formula  system  method  remark  result
splitting of chemisorbed CH3CH(CH3)NCHCHNC(CH2)CH3 into adsorbed CH3C(CH2)NCHCHNC(CH3)CH3 and a hydrogen adatom on Al-terminated NiAl(100)  -  r2SCAN+rVV10//rev-vdW-DF2  not checked against measurements  reaction energy at infinite separation of the adsorbed species -0.24 eV
F-Si(110) surface with each top Si atom singly terminated  etch step H(g) → H (on the site's own Si), with none of the surface's bonds parted (the first reaction of H• near the Si-Si chain bond of (*Si)(*SiF)2SiF), 1.25 nm² cell  RPBE//r2SCAN+rVV10  not checked against measurements  reaction energy ΔE_r (product relative to isolated reactants) -0.54 eV
elementary step SiHCl3* → SiHCl2* + Cl* on the Si-terminated (110) surface of Mo3Si at a preadsorbed Si coverage of 8.9 nm⁻²  1.35 nm² cell  optB88-vdW//rev-vdW-DF2  not checked against measurements  reaction energy at infinite separation of the adsorbed species -0.78 eV
dissociation step *Hf(NH)I → *HfI + *NH on the (100) facet of HfN terminated by both Hf and N  -  r2SCAN+rVV10//rev-vdW-DF2  this method puts whole depositions too far uphill  reaction energy at infinite separation of the adsorbed species 2.26 eV